{"formula": "CeSH", "sg": "P63/mmc, #194", "xc": "LDA+U+SOC", "magnetic moment [μB/atom]": 0.3}